Calculated properties

r²SCAN+rVV10 run on ZrO2 in the tetragonal P42/nmc structure with Y replacing 6.25% of the cations and F replacing 3.12% of the anions, stress-free, Zr30Y2O62F2 SQS supercell, one configuration finished: average Z*_Born(Y) = 4.00 e, average Z*_Born(Zr) = 5.41 e, average Z*_Born(O) = -2.70 e, average Z*_Born(F) = -1.60 e
r²SCAN+rVV10 run on P21/c-phase HfO2 with 3.12% of cation sites Y, 3.12% of cation sites Sc and 1.56% of O sites vacant to compensate charge, stress-free, Hf30YScO63 SQS supercell, one configuration finished: average Z*_Born(Y) = 3.94 e, average Z*_Born(Hf) = 5.11 e, average Z*_Born(Sc) = 3.76 e, average Z*_Born(O) = -2.55 e
r²SCAN+rVV10 run on (Y,Sc):Hf0.5Zr0.5O2, tetragonal P42/nmc, 3.12% Y plus 3.12% Sc cation-site substitution with compensating vacancies on 1.56% of O sites, stress-free, Hf15Zr15YScO63 SQS supercell, one configuration finished: average Z*_Born(Y) = 3.98 e, average Z*_Born(Hf) = 5.30 e, average Z*_Born(Zr) = 5.38 e, average Z*_Born(Sc) = 3.89 e, average Z*_Born(O) = -2.67 e
r²SCAN+rVV10 run on polar orthorhombic (Pca21) Hf0.5Zr0.5O2 with Y on 6.25% of the cation sites and compensating vacancies on 1.56% of the O sites, (001) film at +1% biaxial strain, one quasi-random Hf15Zr15Y2O63 cell finished: average Z*_Born(Y) = 3.96 e, average Z*_Born(Hf) = 5.21 e, average Z*_Born(Zr) = 5.29 e, average Z*_Born(O) = -2.62 e
r²SCAN+rVV10 run on polar orthorhombic (Pca21) HfO2 with Y on 6.25% of the cation sites and Ta on 6.25% of the cation sites, (001)-oriented film at -2% biaxial strain, single Hf28Y2Ta2O64 special quasirandom structure finished: average Z*_Born(Y) = 4.02 e, average Z*_Born(Hf) = 5.22 e, average Z*_Born(Ta) = 6.19 e, average Z*_Born(O) = -2.60 e
r²SCAN+rVV10 run on polar orthorhombic (Pca21) HfO2 with Y on 18.8% of the cation sites and compensating vacancies on 4.69% of the O sites, stress-free, one quasi-random Hf26Y6O61 cell (remark: the polar phase is strongly distorted) finished: average Z*_Born(Y) = 3.94 e, average Z*_Born(Hf) = 5.11 e, average Z*_Born(O) = -2.57 e
r²SCAN+rVV10 run on non-centrosymmetric orthorhombic ZrO2 (Pca2_1) with a cation-site Y fraction of 12.5%, a compensating O-site vacancy fraction of 3.12% and the dopants filling neighbouring cation sheets one at a time perpendicular to the a direction, no applied stress or strain, modeled with a Zr28Y4O62 cell (remark: the polar phase is strongly distorted) finished: average Z*_Born(Y) = 4.00 e, average Z*_Born(Zr) = 5.32 e, average Z*_Born(O) = -2.66 e
r²SCAN+rVV10 run on monoclinic ZrO2, space group P21/c, doped with yttrium (6.25% of cation sites) and containing 1.56% compensating oxygen vacancies, epitaxially strained to the (001) plane of the polar phase at -2% biaxial strain, in its own lowest-energy orientation, single Zr30Y2O63 SQS finished: average Z*_Born(Y) = 3.94 e, average Z*_Born(Zr) = 5.27 e, average Z*_Born(O) = -2.64 e
r²SCAN+rVV10 run on tetragonal P42/nmc HfO2 with Y substituting 12.5% of the cation sites and charge-compensating vacancies on 3.12% of the O sites, epitaxially strained to the (111) plane of the polar phase at 0% biaxial strain, in its own lowest-energy orientation, single Hf28Y4O62 SQS (remark: the tetragonal cell is distorted, and is tetragonal only on average) finished: average Z*_Born(Y) = 3.94 e, average Z*_Born(Hf) = 5.19 e, average Z*_Born(O) = -2.60 e
r²SCAN+rVV10 run on monoclinic (P21/c) ZrO2 with Y on 3.12% of the cation sites, Ga on 3.12% of the cation sites and compensating vacancies on 1.56% of the O sites, stress-free, one quasi-random Zr30YGaO63 cell finished: average Z*_Born(Y) = 3.95 e, average Z*_Born(Zr) = 5.26 e, average Z*_Born(Ga) = 3.57 e, average Z*_Born(O) = -2.62 e
r²SCAN+rVV10 run on Y,Sc-codoped polar orthorhombic (Pca2_1) ZrO2 with Y on 3.12% and Sc on 3.12% of the cation sites and compensating vacancies on 1.56% of the O sites, stress-free, Zr30YScO63 SQS supercell, one configuration finished: average Z*_Born(Y) = 4.01 e, average Z*_Born(Zr) = 5.34 e, average Z*_Born(Sc) = 3.84 e, average Z*_Born(O) = -2.67 e
r²SCAN+rVV10 run on polar orthorhombic (Pca21) Hf0.5Zr0.5O2 with Y on 6.25% of the cation sites, Sc on 6.25% of the cation sites and compensating vacancies on 3.12% of the O sites, stress-free, one quasi-random Hf14Zr14Y2Sc2O62 cell (remark: the polar phase is strongly distorted) finished: average Z*_Born(Y) = 3.94 e, average Z*_Born(Hf) = 5.19 e, average Z*_Born(Zr) = 5.31 e, average Z*_Born(Sc) = 3.89 e, average Z*_Born(O) = -2.62 e